Computed values

Compound, Symmetry, Theory, Mean local plus induced spin moment per Cu atom [Bohr magnetons]
CoCuTeO₆, "Pc, No. 7", r²SCAN+U, 2